First-principles data

Formula  Symmetry  System  Theory  VBM depth below vacuum [eV]
B-tantalum pentoxide  -  (001) facet, 8.0 Å film  HSEsol  9.49
Pb5SSe2Te2  I4mm  (110) surface, 8.8 Å film  r2SCAN  4.76
Y2CF2  -  (11-20) film, about 7 Å thick (on the ordered crystal's own axes)  HSEsol  3.38
Cd3HgTe4  P3m1  (11-20) surface, 11.5 Å film  TM  5.28
Pb2SnSTe2  P3m1  (11-20) surface, 11.0 Å film  HISS  5.00
Ge₈Se₃STe₄  -  nanosheet  LDA  4.33
CdAlSbS  R3m  (11-20) surface, 8.5 Å film  PBEsol+D3(BJ)  5.27
B3PAsSb  Cm  (010) surface, 6.8 Å film  HSE06  5.83